Crystal & Case & Functional & Remark & Result \\
\hline
RuO adsorbed on Ru(0001) & - & rev-vdW-DF2 & - & net Bader charge of the adsorbate -0.08 e; ΔWF on adsorption, 1.02 nm² per adsorbate 0.62 eV; highest unscaled harmonic adsorbate frequency ω_max 908 cm-1 \\
GeH4 adsorbed on amorphous SiO2 with 4.1 Si-CH3 per nm² & coverage 0.69 per nm², intact & r²SCAN+rVV10 & one small patch, and a learned potential made the glass & net Bader charge of the adsorbate 0.02 e; adsorption-induced vacuum level shift 0.05 eV \\
SiH2OC(CF3)(CHC(CF3)(O)) adsorbed on Rh(211) & - & rev-vdW-DF2 & some starts fell apart, so it may be short-lived & net Bader charge of the adsorbate -0.48 e; ΔWF on adsorption, 1.78 nm² per adsorbate 0.33 eV; highest unscaled harmonic adsorbate frequency ω_max 2962 cm-1 \\
SiH₃ on Ir(111) with one fcc-hollow O per four surface Ir atoms in a (2×2) arrangement & adsorbed without dissociation, 0.98/nm² & r²SCAN+rVV10 & at best metastable, as a reacted form is lower in r2SCAN+rVV10 & net Bader charge of the adsorbate 0.52 e; adsorbate-induced work function change 0.06 eV; adsorbate magnetic moment, Hirshfeld spin analysis, magnitude 0.00 μB \\
Si(nPr)(OMe)3 adsorbed on Si(100)-(2×1), with one H on each dimer atom & adsorbed without dissociation, 0.42/nm² & r²SCAN+rVV10 & - & net Bader charge of the adsorbate -0.02 e; adsorption-induced vacuum level shift -0.17 eV \\
cyclo-CH(O)CHCHCHCH_ads at the Mo(321) surface & - & rev-vdW-DF2 & - & net Bader charge of the adsorbate -1.58 e; ΔWF on adsorption, 1.11 nm² per adsorbate -0.40 eV; highest unscaled harmonic adsorbate frequency ω_max 3049 cm-1 \\
CF₃COOH adsorbed on the hydroxylated (0001) surface of α-Al₂O₃, with 15.3 bridging OH groups per nm² & adsorbed without dissociation, 0.73/nm² & r²SCAN+rVV10 & partly dissociated, with a bond stretched by over 18% & net Bader charge of the adsorbate -0.13 e; adsorption-induced vacuum level shift 0.96 eV \\
TiF₂* on Si-terminated C54-TiSi₂(111) precovered with 8.8 Si*/nm² & surface cell area 1.36 nm² & rev-vdW-DF2 & - & net Bader charge of the adsorbate 0.51 e; change in work function due to adsorption 0.23 eV; highest unscaled harmonic adsorbate frequency ω_max 698 cm-1 \\